DFT results

A thin (10-10)-oriented layer of Sb₂SnTi₆ (thickness ≈ 12 Å, indices referred to the ordered cell, Zr substituted for the outermost Ti) was studied in DFT-r2SCAN (remark: doubtful: the cells may be in different spin or electronic states, so their differences needn't come from the stated change), where its net magnetic moment equals 0.24 μB per atom.
a hexagonal vanadium digermanide(11-20) slab [P6₂22] (film 8.7 angstroms in thickness) was studied in DFT (LDA) (remark: doubtful), where its density of states within about 0.2 eV of the Fermi level equals 0.482 states/eV per atom.
Within MS0, a 2D sheet of monoclinic ordered ZrSe₀.₇₅Te₁.₂₅ [Pm] (thickness of 2 layers) is found to have a work function of 4.96 eV.
Cs2ZnSi [Cmcm] was studied in DFT-PBEsol, where its transverse speed of sound in a polycrystal equals 1.024 km/s and its elastic Debye temperature equals 104.0 K.